r²SCAN gives NiTa₅S₄ [Aem2] an energy of formation of -0.68 eV/atom.
r2SCAN+rVV10 predicts that Cs2PdBr5 [P4/mmm] has an energy of formation of -1.26 eV/atom.
r²SCAN gives CsCeNb₂O₇ [P4/mmm] a volume of 15.6 Å³/atom.
r2SCAN+U gives Sr₃Fe₂O₅ [Cmmm] a net moment of 0.00 μB/atom.
r2SCAN+U predicts that Cs₂Co₂O₅ [Aea2] has a largest atomic moment of 2.79 μB, a magnetisation of 0.00 T and a lead of parallel spins over the best other order of -438.5 meV per magnetic atom.
r²SCAN gives BeTh₃O₇ [C222₁] a volume of 13.3 Å³/atom.
r2SCAN+rVV10 predicts that Ba₂Bi₂O₂Te₃ [C2/m] has a bulk modulus of 37 GPa.
r2SCAN+rVV10 gives Cs₂HgSnPo₄ [I4̄2m] a net moment of 0.00 μB/atom.
r²SCAN gives ZrMnBe [Cmcm] a largest atomic moment of 3.09 μB, a magnetisation of 0.00 T, a size of the spin polarisation at Fermi level of 0.0 % and a lead of parallel spins over the best other order of -28 meV per magnetic atom.
r²SCAN gives beryllium telluride [Pm3̄n] a density of 4.00 g/cm³, an energy above competing phases of 202 meV/atom and a cohesive energy of 3.30 eV/atom. Experimentally, BeTe (F-43m) has a cohesive energy of 661 kJ/mol (heats of formation). Experimentally, BeTe (zincblende, F-43m) has a density of 5.09 g/cm³ (calculated (X-ray) density).
r2SCAN+rVV10 gives Cs₅Nb₂S₄Cl₉ [Immm] a density of 3.58 g/cm³, an energy above competing phases of -5 meV/atom and a cohesive energy of 3.92 eV/atom.
r²SCAN predicts that HgAl₂O₄ [Pnnm] has a volume of 10.9 Å³/atom.
r²SCAN predicts that CrTi₂S₄ [C2/m] has a volume of 17.0 Å³/atom.
r²SCAN gives RhIrBeAl [I4/mmm] a bulk modulus of 236 GPa.
GW (G₀W₀@r2SCAN) gives CsBaF₃ [Cmcm] a calculated band gap of 9.67 eV.
GGA-PBE gives K₂MnIrO₆ [Fm3̄m] an energy of formation of -1.19 eV/atom.
r²SCAN predicts that Lu₂YFe₃Al₃ [R3̄m] has a largest atomic moment of 2.54 μB.
GGA-PBE predicts that Cs₃AgTe₂ [Cmcm] has an energy of formation of -0.77 eV/atom.
r²SCAN predicts that TlMnRhSe3 [Cmcm] has a net moment of 0.00 μB/atom.
r²SCAN gives SrAuSi [P6̄m2] a density of 7.06 g/cm³, a cohesive energy of 4.00 eV/atom and a states at Fermi level of 0.58 per eV per atom.
GGA-PBE gives Rh₂Ir₃Si₃ [Pbam] a density of 13.13 g/cm³, an energy above competing phases of 68 meV/atom, a cohesive energy of 6.49 eV/atom and a states at Fermi level of 0.46 per eV per atom.
r2SCAN+U predicts that Cs₇Mn₂F₁₁ [I4/mmm] has a density of 4.72 g/cm³ and an energy above competing phases of 11 meV/atom.
r²SCAN predicts that CoMnSe₂ [R3m] has a net moment of 0.00 μB/atom.
r²SCAN gives beryllium carbonate [Ama2] a volume of 10.2 Å³/atom.